Calculated properties

Calculations on Co(EtCp)2 adsorbed on Si-terminated CoSi2(111) with rev-vdW-DF2 (remark: this method missed its lab check) yield a binding energy to the surface (negative if bound) of -1.85 eV and a ΔEf (vs. Co(s), CH₄(g), H₂(g)) of 12.69 eV.

Calculations on an In atom (bonded to 5 O at 2.08 to 2.21 Å) in amorphous In-Zn oxide (In:Zn = 2:1) (defect-free, quenched sample 2) with LAK on r2SCAN geometries (remark: such values missed their lab check, which had only other elements; a learned potential made the glass) yield a ¹¹⁵In quadrupolar coupling constant C_Q of 211 MHz.

Calculations on the reaction [Fe(H₂O)₆]²⁺ + C₆H₄N₃⁻ ⇌ [Fe(C₆H₄N₃)(H₂O)₅]⁺ + H₂O in aqueous solution (ligand, in any protonation state: benzotriazole) with r2SCAN-D4/SMD//B3LYP-D4 with 12 explicit outer waters (remark: the same calculation in ωB97M-V/SMD missed its lab check; the method's mean absolute error on like measurements is 1.9 log units) yield a base-10 logarithm of the binding constant K at 25 °C of 5.0.

Calculations on Au_{In} in GaInO₄Zn (R3m, no. 160) with DD-RSH-CAM (remark: spin-orbit coupling matters here, and is left out; less sure for a partly filled d or f shell; a charge may not be stable; the host's gap may be too wide) yield a (−/2−) charge transition level above the VBM of 4.46 eV and a (−/2−) charge transition level below the CBM of 0.01 eV.

Calculations on O-deficient site (V_O) with added N close to the a-Al₂O₃/a-InGaZnO₄ interface (distance from interface 2 into the amorphous InGaZnO₄: 0.7 Å) with HISS (remark: one site in one model; a lower structure may be missing; not checked against measurements) yield a binding energy of N relative to a free N atom (positive if bound), Fermi level at midgap of amorphous InGaZnO₄ of 1.95 eV and an energy released on binding a free N atom, with the Fermi level at the conduction-band minimum of amorphous InGaZnO₄ of 5.35 eV.

With r²SCAN, we obtain for SiO2 (P3121) (α-quartz structure, in tension along [0001], other stresses relaxed) (remark: past the first instability in r2SCAN) a min. Si-O distance at max. stress (neighbors defined at zero strain) of 1.76 angstrom and a maximum Si–O bond length at peak stress (bonds as defined in the unstrained crystal) of 1.78 angstrom.

With vdW-DF2, we obtain for BuSH adsorbed on TiN(111), with a full layer of O in the places of the next N, and H on one O in three (coverage 1.08 per nm², intact) (remark: not checked against measurements; an idealized termination) a ΔE_ads (negative means binding) of -0.74 eV.

With HSE06 ΔSCF on r2SCAN+rVV10 geometries, we obtain for a C atom (bonded to 3 H and C) of intact adsorbed EtOH on ZrO₂(1̄11) (monoclinic, hydroxylated, bridging OH at 4.5 nm⁻²) (θ = 0.75 nm⁻²) (remark: not checked against measurements; a bond of the surface opens) a core-level C 1s binding-energy shift (relative to C bonded to 3 H and C in gaseous EtOH) of -0.64 eV.